Calculated properties

crystal & space group & system & theory & static permittivity \\
\hline
Cs4ZnCl6 & Im-3m, cubic & at 3 GPa & PBEsol & 5 \\